First-principles data

| compound | symmetry | functional | imaginary part of the interband dielectric function at 0.5 eV | imaginary part of the interband dielectric function at 0.75 eV | imaginary part of the interband dielectric function at 1 eV | imaginary part of the interband dielectric function at 1.25 eV | imaginary part of the interband dielectric function at 1.5 eV | imaginary part of the interband dielectric function at 2 eV |
|---|---|---|---|---|---|---|---|---|
| Pd5Cu5Au2 | C2/m | r2SCAN meta-GGA | 55 | 32 | 34 | 29 | 23 | 16 |
| Zr6PdAl2 | P-62m | r2SCAN meta-GGA | 51 | 31 | 23 | 19 | 24 | 25 |